Simulation summary

According to rev-vdW-DF2, atomic N adsorbed on Ir(111) precovered with 5.8 N per nm² (1.03 nm² cell) has a smallest bond length between N of the adsorbate and Ir of the surface of 1.97 Å.